First-principles data

Compound	Symmetry	Theory	Frequency of the lowest Γ-point optical mode (negative values denote imaginary frequencies) [cm⁻¹]
rhombohedral ordered In0.5Ga0.5S	R3m	PBE+D3(BJ)	55.33